Computed values

r2SCAN gives a bromine-on-selenium substitution (Br(Se)) (site 1 of 3) in Mg6S2Se3Te in P3m1, no. 156 (1 of 12 replaced) (remark: doubtful) a net magnetic moment of the simulation cell (spin only) of 0.081 μB and a maximum local spin moment of 0.002 μB.
r2SCAN gives a neutral aluminum vacancy (V(Al)) in Al3GaMg2O8 in R-3m, no. 166 (supercell size: 28 atoms) a net magnetic moment of the simulation cell (spin only) of 3 μB and a maximum local spin moment of 0.489 μB.
r2SCAN predicts that a neutral oxygen vacancy (V(O)) (next to 4 Zr) in ordered Hf0.2Zr0.8O2 in I4/m, no. 87 (supercell size: 45 atoms) has a net magnetic moment of the simulation cell (spin only) of 2 μB and a maximum local spin moment of 0.122 μB.
PBE gives a neutral As vacancy (site 2 of 2) in Al3PAs2 in P3m1 (54-atom cell) (remark: doubtful: the moment doesn't fit the electron count, so bands are partly filled on this k-mesh) a net magnetic moment of the simulation cell (spin only) of 0.750 μB and a maximum local spin moment of 0.050 μB.
PBEsol gives a niobium-on-titanium substitution (Nb(Ti)) (6-fold site) in Ti2BiNaO6 in R3, no. 146 (12.5% Nb substitution) (remark: doubtful) a net magnetic moment of the simulation cell (spin only) of 0.257 μB and a maximum local spin moment of 0.047 μB.
LDA gives a neutral O vacancy (3-fold site) in KCuNb2O6 in R32 (40-atom cell) a net magnetic moment of the simulation cell (spin only) of 0.000 μB and a maximum local spin moment of 0.000 μB.
optB88-vdW predicts that a neutral hafnium vacancy (V(Hf)) (site 2 of 2) in Ti3ZrHf4S16 in P-3m1, no. 164 (supercell size: 24 atoms) (remark: doubtful) has a net magnetic moment of the simulation cell (spin only) of 2.024 μB and a maximum local spin moment of 0.305 μB.
PBE gives a neutral P vacancy (site 2 of 5) in GaAl4P5 in Cm (30-atom cell) (remark: doubtful: the moment doesn't fit the electron count, so bands are partly filled on this k-mesh) a net magnetic moment of the simulation cell (spin only) of 0.502 μB and a maximum local spin moment of 0.059 μB.